DFT results

We ran r2SCAN+rVV10 on urea (CH4N2O) (at a pressure of 6 GPa) and found that its me* is 0.72 m_e.
We ran MS0 on CuMnO2 (P-1) and found that its net magnetization is 0.00 Bohr magnetons per atom.